Calculations on Ca₂AsPS₆ (space group #146) with SG4 (remark: doubtful: it includes the strain energy of another functional's geometry) yield a mixing enthalpy with respect to R3̄ CaPS₃ and R3̄ CaAsS₃ of 3.327 meV atom⁻¹.